DFT results

formula	space group	case	theory	remark	result
Ba2N (dibarium nitride)	No. 166	(10-11)-oriented surface, 16.8 Å film	SOGGA	-	density of states within about 0.2 eV of the Fermi level 0.637 states/eV per atom
CuHfSi4Zr	-	slab cut parallel to the (001) plane, about 7 Å thick (on the ordered crystal's own axes), with Ag for the outermost Cu	DFT (r2SCAN)	-	density of states within about 0.2 eV of the Fermi level 0.347 states/eV per atom
TiNb2Mo3	P4/mmm	(101) surface, 12.0 Å film	MS-B86bl	-	computed band gap 0.00 eV
CrGa2S4	P-3m1	sheet, 1 layer	r2SCAN+rVV10	-	density of states within about 0.2 eV of the Fermi level 0.527 states/eV per atom; spin polarisation near the Fermi level 78.55 %; largest spin moment on one atom 3.504 μB
AlAs2In7P6	No. 160	Vac(In)^0 defect (site 6 of 7), 48-atom cell	DFT (r2SCAN)	doubtful: the moment doesn't fit the electron count, so bands are partly filled on this k-mesh	computed widest gap near the Fermi level 0.290 eV; computed gap between filled and empty levels 0.000 eV
AuBa2N	No. 166	P(N) defect, 1 in 13	r2SCAN+D3(BJ)	-	computed widest gap near the Fermi level 0.756 eV; computed gap between filled and empty levels 0.756 eV
Cu2P2Th	No. 164	(11-20)-oriented surface, 4.0 Å film	HSE12s	doubtful: it includes the strain energy of another functional's geometry	surface energy 0.96 J/m2
Sc4N2Se3	C2/m	(010) surface, 7.3 Å film	DFT-PBEsol	-	electron affinity 3.45 eV
MoWOsTe4	P-1	-	PET-OMAD-S (machine-learned potential)	-	transverse speed of sound in a polycrystal 1.546 km/s; elastic Debye temperature 176.2 K
Ca3WO6	R-3	V substituting for W (site 1 of 2), 1 in 4	hybrid DFT (HSE06)	doubtful: it includes the strain energy of another functional's geometry	substitution energy 2.87 eV
CdSiSb2	I-42d	V substituting for Si, 1 in 8	r2SCAN+D3(BJ)-ATM	doubtful: the moment doesn't fit the electron count, so bands are partly filled on this k-mesh	net spin moment of the cell 1.25 μB; largest spin moment on one atom 1.854 μB
Ga3Rh4Sc	No. 47	-	r2SCAN+SOC	-	density of states within about 0.4 eV of the Fermi level 0.288 states/eV per atom
Ba3Cu6GeSi2	No. 12	-	DFT-PBEsol	-	volume 20.9 Å³/atom
L10 CoPt	-	Sn(Pt) defect, 1 in 16	DFT-PBEsol	-	density of states within about 0.4 eV of the Fermi level 1.185 states/eV per atom; spin polarisation near the Fermi level -56.54 %; net spin moment of the cell 33.76 μB; largest spin moment on one atom 1.847 μB
MgZr2	-	(10-11) film, about 14 Å thick, with In for the outermost Mg	TM	-	density of states within about 0.2 eV of the Fermi level 1.066 states/eV per atom
Ba2Cu3O5	No. 71	(010)-oriented surface, 5.9 Å film	HISS	doubtful: it includes the strain energy of another functional's geometry	surface energy 0.76 J/m2
PbSnO3 (lead metastannate)	No. 140	-	DFT-PBEsol	-	energy of formation -1.49 eV/atom
PbSSnTe	No. 8	(010)-oriented surface, 6.4 Å film	HISS	-	computed band gap 1.03 eV
Mg2O8Sn3	No. 12	-	DFT-PBEsol	-	energy of formation -2.01 eV/atom
Al5La3O14Sn	No. 150	-	hybrid DFT (HSE06)	-	energy of formation -3.19 eV/atom
Hg4MgS8Zn3	No. 156	Vac(S)^0 defect (site 2 of 8), 48-atom cell, from the pure elements	MACE-MPA-0+D3(BJ) (machine-learned potential)	-	defect formation energy 2.72 eV
NbPt7	No. 12	-	DFT (r2SCAN)	-	density of states within about 0.4 eV of the Fermi level 0.756 states/eV per atom
CrHfS2Te2	No. 10	2D slab, 1 layer	rev-vdW-DF2	-	mean distance to the nearest neighbour 2.534 Å; height between the outermost atoms 3.851 Å; lattice constant a 3.596 Å; lattice constant b 6.070 Å
Ag3Cl4Li	No. 121	-	SOGGA	-	mean electron mass 0.35 m_e